First-principles data

amorphous 3:1:1 indium-gallium-zinc oxide, In atom (neighbours O at 2.12, 2.17, 2.17, 2.20 and 2.36 Å; H at 1.93 Å; nearest metal In at 3.16 Å; 1.93 Å from the defect) at an O vacancy holding two H (charge +2; as one H on metal and a hydroxyl; the missing O was bonded to 3 In and 1 Zn; nearest metals In at 2.1 Å, In at 2.2 Å, Zn at 2.7 Å, In at 2.7 Å and Zn at 2.9 Å) by LAK on r²SCAN geometries (remark: such values missed their lab check, which had only other elements; a learned potential made the glass) → C_Q(¹¹⁵In) -82 MHz, quadrupolar asymmetry parameter η$_{Q}$ 0.54